DFT results

Q: What does HSE06-D3(BJ)//r2SCAN+rVV10 give for the reaction O-[C3H9Si]* + Cu(hfac)2 → O-Cu(hfac)* + [C3H9Si]hfac (Cu(hfac)2 = bis(hexafluoroacetylacetonato)copper) at a full inhibitor layer of (dimethylamino)trimethylsilane (bound by SiMe3(NMe2) + H* → SiC3H9* + C2H7N; 2.8 per nm²), less one molecule per cell, on amorphous SiO2 with 4.1 OH per nm² (1.45 nm² cell) (remark: not checked against measurements; one patch of a glass that a learned potential made; the slab has a lower form)?
A: The final-state energy with products adsorbed, relative to reactants at infinite separation is 1.01 eV and the energy of the separated products relative to the separated reactants is 1.45 eV.

Task: estimate the transition-state theory on optB88-vdW//r2SCAN+rVV10 result for bis(acetylacetonato)dicarbonylruthenium adsorbed on bare TiN(100) (1.78 nm² cell) (remark: not checked against measurements; the adsorbed molecule has a nearly broken bond).
Answer: Arrhenius parameter Ea of molecular desorption at 250 °C 3.40 eV, log10 of the molecular desorption rate constant in s⁻¹ at 150 °C -20.7, log10 of the molecular desorption rate constant in s⁻¹ at 250 °C -12.9, log10 of the molecular desorption rate constant in s⁻¹ at 350 °C -7.7 and log10 of the molecular desorption rate constant in s⁻¹ at 450 °C -3.9